DFT results

CaSc2Ru (#123); PET-OMat-S (machine-learned potential); bulk modulus: 54 GPa
La4PAsSb2 (P2/m); PBEsol; elastic-constant Debye temperature T_D: 256.1 K
K4H2ClBr (P2/m), +1.5% biaxial strain in the (001) plane; r2SCAN+D4; V/N: 28.6 Å3/atom
TaIrSn (F-43m); PBEsol (remark: without LO-TO splitting); top zone-centre optical mode: 198 cm^-1